DFT results

According to ωB97M-V//ωB97X-D3(BJ), the gas-phase electron-impact dissociative ionization e + IrClBr₂ → IrBr₂⁺ + Cl + 2e (remark: not checked against measurements; a ground state's spin is unsure) has a thermochemical reaction threshold ΔE(0 K) of 12.17 eV. According to ωB97M-V//ωB97X-D3(BJ), the gas-phase ion-pair dissociation e⁻ + SrI₂ → SrI⁺ + I⁻ + e⁻ (remark: not checked against measurements) has a thermochemical reaction threshold ΔE(0 K) of 6.29 eV. According to CCSD(T)//ωB97X-D3(BJ), the reaction Mg(NCO)₂(g) + e⁻ → Mg(NCO)⁺(g) + NCO⁻(g) + e⁻ (remark: not checked against measurements) has a thermochemical reaction threshold ΔE(0 K) of 9.00 eV. According to PBE0-D3(BJ)//ωB97X-D3(BJ), the gas-phase dissociative electron attachment e⁻ + i-C3F7 → CF3CF + CF3⁻ (parent molecule: heptafluoroisopropyl radical) (remark: not checked against measurements) has a thermochemical reaction threshold ΔE(0 K) of 2.40 eV.